Within Stillinger-Weber (force field), Hg5Se4Te in I-4m2 (+2% uniaxial strain along [001]) is found to have a ΔE vs. the undeformed cell of 1.287 meV/atom and an axial stress under uniaxial loading (tensile positive) of 0.713 GPa.

Sb4Se3Te3 in C2/m, No. 12 (under an applied pressure of 1.5 GPa) was studied in MACE-MPA-0+D3(BJ) (machine-learned potential), where its volume per atom equals 28.1 Å^3/atom.

Within r2SCAN+D3(BJ), Lu2Bi2AsCl in P3m1, No. 156 (under an applied pressure of 2 GPa) is found to have a calculated band gap of 0.00 eV.

AgCuBr2 in P3m1, No. 156 was studied in DFT (LDA), where its lowest optical phonon frequency at Γ (imaginary shown as negative) equals 23.94 cm⁻¹.

MnFe2Ni5 in C222, No. 21 (ε_biax = +3% in the (001) plane) was studied in MEAM (force field), where its volume per atom equals 11.9 Å^3/atom.

Within MS2, MgAg2SiS4 in I-4, No. 82 is found to have a harmonic mean of the directional hole effective masses of 1.188 m0.

Within DFT-PBE, EuGeN2 in P3m1 (on the lattice of EuSnN2) is found to have a Fermi velocity averaged over the Fermi surface of 0.838 10⁵ m/s and a largest atomic spin magnetic moment of 6.369 μB.

NbReS2Te2 in Pmn21, No. 31 (ε_biax = -1.2% in the (001) plane) was studied in r2SCAN+D3(BJ), where its largest Nb–ligand distance in the first coordination shell equals 2.869 Å and its strain component in the direction normal to (001) equals 1.011 %.

S in C2/m, No. 12 was studied in DFT-PBE (remark: doubtful: the k-mesh, or the interpolation on it, may be too coarse), where its electronic density of states near the Fermi level (within about 0.2 eV) equals 0.164 states/eV per atom and its Fermi velocity averaged over the Fermi surface equals 5.708 10⁵ m/s.

Within DFT-PBE, L12 ScAl3 is found to have an a of 4.107 Å, a D_calc of 3.019 g/cc and an average nearest-neighbour interatomic distance of 2.904 Å. Experiment gives it a = 4.1 Å (Cu3Au type) and a density of 3.032 g/cm³ (X-ray density).

Within rVV10, InScY4N6 in P-6m2, No. 187 is found to have a harmonic mean of the directional hole effective masses of 0.256 m0.

A nanosheet of GeSe (+1.2% uniaxial strain along the shortest lattice vector) was studied in DFT (LDA), where its ionization energy equals 4.72 eV.

MoRu3 in P3m1, No. 156 (uniaxial strain ∥ [0001]: +3%) was studied in DFT (r2SCAN), where its a equals 2.710 Å, its lattice constant c equals 36.05 Å, its D_calc equals 11.56 g/cc, its average nearest-neighbour interatomic distance equals 2.693 Å, its smallest first-neighbour distance of molybdenum equals 2.710 Å and its largest Mo–ligand distance in the first coordination shell equals 3.032 Å.

Within SCAN, Ba3S2Se in P-6m2, No. 187 is found to have a m_e* of 0.64 m0.

LuNi4Sn in F-43m, No. 216 (ε_biax = +1% in the (001) plane) was studied in CHGNet 0.3.0 (machine-learned potential), where its ΔE vs. the undeformed cell equals 0.757 meV/atom and its average in-plane stress (tensile positive) equals 0.918 GPa.

WTaGe2Si2 in P4mm, No. 99 was studied in SCAN, where its volume per atom equals 14.6 Å^3/atom.